{"formula": "ScInC", "sg": "R-3m, No. 166", "xc": "DFT-PBEsol", "shear modulus (Hill average) [GPa]": 20.26, "Young's modulus (Hill average) [GPa]": 56.21, "elastic constant C11 [GPa]": 146.7, "elastic constant C12 [GPa]": 39.09, "elastic constant C13 [GPa]": 67.38, "elastic constant C33 [GPa]": 107.7}